DFT results

tetragonal LaNi2Sb2 [P4/nmm] by r2SCAN meta-GGA => real part of the dielectric constant at a wavelength of 633 nm 1.2, ε2 at 633 nm 17
rhombohedral BaSr2Zn2Ga2 [R-3m] by r²SCAN+rVV10 => real part of the dielectric constant at a wavelength of 633 nm -8.6, ε2 at 633 nm 8.7
orthorhombic LaPd10Cu2 [Fmmm] by r2SCAN meta-GGA => real part of the dielectric constant at a wavelength of 633 nm -3.0, ε2 at 633 nm 20
tetragonal BaCaZn [P4/nmm] by r²SCAN+rVV10 => real part of the dielectric constant at a wavelength of 633 nm -10, ε2 at 633 nm 10
Sc8As3PSe4 [R-3m] by r2SCAN meta-GGA => real part of the dielectric constant at a wavelength of 633 nm 5.8, ε2 at 633 nm 5.2
orthorhombic Ba3AuAl4 [Pmmn] by r2SCAN meta-GGA => real part of the dielectric constant at a wavelength of 633 nm 0.90, ε2 at 633 nm 18
monoclinic MnCrS4 [P2/m] by r²SCAN+rVV10 => real part of the dielectric constant at a wavelength of 633 nm 6.8, ε2 at 633 nm 9.0
tetragonal BaAgO2 [P4/mmm] by r2SCAN meta-GGA => real part of the dielectric constant at a wavelength of 633 nm 0.08, ε2 at 633 nm 1.1
hexagonal TaMnP [P-62m] by r2SCAN meta-GGA => real part of the dielectric constant at a wavelength of 633 nm 2.9, ε2 at 633 nm 26
orthorhombic Zr3NiIr2Zn2In [Amm2] by r2SCAN meta-GGA => real part of the dielectric constant at a wavelength of 633 nm 5.6, ε2 at 633 nm 24
monoclinic CaRhIrP2 [C2/m] by r2SCAN meta-GGA => real part of the dielectric constant at a wavelength of 633 nm 3.1, ε2 at 633 nm 11
cubic GdYbCd2 [Fm-3m] by r2SCAN meta-GGA => real part of the dielectric constant at a wavelength of 633 nm -0.34, ε2 at 633 nm 15
ScAu4Zn2Al [R-3m] by r2SCAN meta-GGA => real part of the dielectric constant at a wavelength of 633 nm -12, ε2 at 633 nm 16
orthorhombic SrAgCl4 [Pmmn] by r²SCAN+rVV10 => real part of the dielectric constant at a wavelength of 633 nm 0.99, ε2 at 633 nm 1.8
hexagonal MgZr6Bi2 [P-62m] by r2SCAN meta-GGA => real part of the dielectric constant at a wavelength of 633 nm 1.0, ε2 at 633 nm 21
tetragonal Cs2Ag2Cl5 [P4/mmm] by r²SCAN+rVV10 => real part of the dielectric constant at a wavelength of 633 nm 1.5, ε2 at 633 nm 1.0
orthorhombic K3AgTe4 [Immm] by r²SCAN+rVV10 => real part of the dielectric constant at a wavelength of 633 nm -1.6, ε2 at 633 nm 4.6
tetragonal ScRhPt6 [P4/mmm] by r2SCAN meta-GGA => real part of the dielectric constant at a wavelength of 633 nm -0.91, ε2 at 633 nm 29
trigonal Ti2Ta3Mo4 [P-3m1] by r2SCAN meta-GGA => real part of the dielectric constant at a wavelength of 633 nm -1.3, ε2 at 633 nm 21
tetragonal Y4Ru3Au [P4/mmm] by r2SCAN meta-GGA => real part of the dielectric constant at a wavelength of 633 nm -0.75, ε2 at 633 nm 12
tetragonal InGa2Te4 [P-42m] by r²SCAN+rVV10 => real part of the dielectric constant at a wavelength of 633 nm 9.7, ε2 at 633 nm 2.1
monoclinic Ag2In3Sn4 [C2/m] by r2SCAN meta-GGA => real part of the dielectric constant at a wavelength of 633 nm -27, ε2 at 633 nm 22
orthorhombic V2Rh3Pd [Cmmm] by r2SCAN meta-GGA => real part of the dielectric constant at a wavelength of 633 nm -12, ε2 at 633 nm 46
orthorhombic Sr2PtAgAl4 [Amm2] by r2SCAN meta-GGA => real part of the dielectric constant at a wavelength of 633 nm -3.3, ε2 at 633 nm 9.9
rhombohedral Sc2MgPd4Al [R-3m] by r2SCAN meta-GGA => real part of the dielectric constant at a wavelength of 633 nm -3.0, ε2 at 633 nm 5.9
monoclinic CaGaGe [C2/m] by r2SCAN meta-GGA => real part of the dielectric constant at a wavelength of 633 nm 13, ε2 at 633 nm 23
monoclinic Y3Ni3Si [C2/m] by r2SCAN meta-GGA => real part of the dielectric constant at a wavelength of 633 nm -3.1, ε2 at 633 nm 18
tetragonal Ru2Be3 [P4/mbm] by r2SCAN meta-GGA => real part of the dielectric constant at a wavelength of 633 nm 3.8, ε2 at 633 nm 26
Nb2RhSi2 [C2/m] by r2SCAN meta-GGA => real part of the dielectric constant at a wavelength of 633 nm 5.6, ε2 at 633 nm 26
tetragonal Sc2Ir3PtSi4 [P-4m2] by r2SCAN meta-GGA => real part of the dielectric constant at a wavelength of 633 nm -4.0, ε2 at 633 nm 14
rhombohedral Ca3PdPt8 [R-3m] by r2SCAN meta-GGA => real part of the dielectric constant at a wavelength of 633 nm -10, ε2 at 633 nm 22
monoclinic PdAsSe4 [P2/m] by r²SCAN+rVV10 => real part of the dielectric constant at a wavelength of 633 nm 13, ε2 at 633 nm 18